Simulation summary

At the DFT-r2SCAN level, intermetallic LaRhAl₂ [Cmcm] shows a DOS within ~0.2 eV of EF of 0.552 states/eV per atom. At the DFT-PBEsol level, the (100) surface of iron silicide Fe₈Si [I4/mmm] (10.9 Å thick) (remark: doubtful) shows a DOS within ~0.2 eV of EF of 1.328 states/eV per atom, an electron spin polarization in an energy window around EF of -0.96 % and a highest spin magnetic moment among all atomic sites of 2.684 Bohr magnetons. At the optB88-vdW level, intermetallic In₆GaSn₂(100) [C2/m] (18.6 Å thick) (remark: doubtful) shows a DOS within ~0.2 eV of EF of 0.469 states/eV per atom. At the DFT-HSE06 level, the (110) surface of La2AgCu [P4/mmm] (13.1 Å film) shows a DOS within ~0.2 eV of EF of 0.813 states/eV per atom.